Calculated properties

Crystal, Symmetry, Case, Theory, Remark, E_form [eV per atom]
ordered Zr0.5Ti0.5Si, Pmc2_1, -, GGA-PBE, -, -0.82
ordered Ba1.5Sr0.5ScNbO6, P4mm, -, MACE-MPA-0 (machine-learned potential), -, -3.17
TiTaZr2Si8, Cm, -, MACE-MPA-0 (machine-learned potential), -, -0.55
NbTiGe2Si2, C2, -, GGA-PBEsol, -, -0.55
TaWS4, Cm, "sheet, 1 layer", MACE-MPA-0 (machine-learned potential), doubtful: it includes the strain energy of another functional's geometry, -0.94
AlInCdO4, R3m, -, SevenNet-0+D3(BJ) (machine-learned potential), -, -1.97
ordered Ba2MgInSi0.5Ge1.5, Fmm2, -, revPBE+D3(BJ), doubtful: it includes the strain energy of another functional's geometry, -0.42
Mg5Zn2O7, C2/m, -, r²SCAN, -, -2.56